Simulation summary

HSE06@PBE run on GeSi2N4 (space group Imma, orthorhombic), +1.6% biaxial strain in the (001) plane finished: computed Eg (direct) = 3.101 eV